Computed values

With r2SCAN ΔSCF on r2SCAN+rVV10 geometries, we obtain for an S atom (in CH3O3S; bonded to 3 O and C) of the adsorbed product of the step OH* + MeSO3H → O3SMe* + H2O on hydroxylated anatase TiO₂(001) surface (4.7 terminal OH/nm²) (θ = 0.78 nm⁻²) (remark: not checked against measurements; the real surface's full reconstruction is left out; the product may have lower forms) a chemical shift ΔEb of the S 2p3/2 core level relative to S with 3 O and one C as bonded neighbours in an isolated CH3SO3H molecule of -0.76 eV, an initial-state part of the S 2p3/2 shift (relative to S bonded to 3 O and C in gaseous MeSO3H) of 0.81 eV and a final-state (screening) part of the S 2p3/2 shift (relative to S bonded to 3 O and C in gaseous MeSO3H) of -1.57 eV.